{"compound": "fergusonite lanthanum niobate", "space_group": "C2/c, #15", "system": "germanium substitutional on niobium, on 1 of 4 sublattice sites", "method": "r²SCAN+D3(BJ)", "net spin magnetic moment per cell [μB]": 1, "largest atomic spin magnetic moment [μB]": 0.172}
{"compound": "RbGdTe4", "space_group": "P4/nbm, #125", "system": "(1 0 0) facet, slab thickness = 10.1 Å", "method": "PBEsol+SOC", "theoretical band gap E_g [eV]": 0.4}